## WMoGeSi3 (Cmcm, #63), (0 1 0) surface plane, t_film = 11.9 Å
HSE06 results
work function: 4.6 eV

## La2GaAl5 (Amm2), (010) surface, 16.5 Å film
PBEsol results
work function: 3.6 eV

## Mg3RhAg2 (P4/mmm), (101) surface, 9.1 Å film
MS1 results
work function: 3.7 eV

## Sc3SiTe2 (C2/m, #12), (0 1 0) surface plane, t_film = 6.0 Å
LDA results
work function: 3.6 eV

## TiRh2Si (I4/mmm), (100) surface, 5.9 Å film
r2SCAN results
work function: 4.3 eV

## YbB6 (Pm-3m), (110) surface, 8.7 Å film
r2SCAN results
work function: 5.3 eV
lab value: YbB6 (Pm-3m): work function 3.13 eV (Richardson constant 2.5 A/cm2K2)

## WSSe, antimony incorporated on the tungsten sublattice (next to 4 S and 2 Se) in a sheet, 8.33% Sb-doped
HSE06 results
work function: 5.3 eV

## intermetallic Mg3Pd4Al2 (P-3m1, #164), (10-11) surface plane, t_film = 10.3 Å
r2SCAN results
work function: 3.9 eV

## intermetallic Co3Ga (I4/mmm, #139), (1 0 0) surface plane, t_film = 3.6 Å
HSE06 results
work function: 4.3 eV

## Ta2NbWC2 (P3m1), (11-20) surface, 6.2 Å film
r2SCAN results
work function: 3.6 eV

## Pd2GeSi (P4mm, #99), (1 1 0) surface plane, t_film = 14.5 Å
OFR2 results
remark: doubtful
work function: 4.6 eV

## HfNb3C2N2 (Cm, #8), (0 1 0) surface plane, t_film = 6.1 Å
r2SCAN results
work function: 4.0 eV

## intermetallic Ir4Zn5 (I4/mmm, #139), (1 1 0) surface plane, t_film = 22.5 Å
HSEsol results
work function: 5.2 eV

## Sc2CoGa (Fm-3m), (110) surface, 9.0 Å film
LDA results
remark: not the ground state
work function: 3.7 eV

## CaNiIn2 (Cmcm), (001) surface, 11.3 Å film
PBEsol results
work function: 4.1 eV

## MgSc3Ir2, (110) film, about 9 Å thick (on the ordered crystal's own axes), with Pt for the outermost Ir
vdW-DF3-opt2 results
work function: 3.8 eV